Task: estimate the DFT (r2SCAN) result for SrCd2As2 (P-3m1, no. 164).
Answer: D_calc 5.93 g cm⁻³, decomposition energy (negative if stable) -92 meV atom⁻¹ and cohesive energy 2.72 eV/atom

Task: estimate the DFT (PBEsol) result for kieserite-type MgSeO4·H2O (C2/c, no. 15).
Answer: D_calc 3.18 g cm⁻³ and decomposition energy (negative if stable) -23 meV atom⁻¹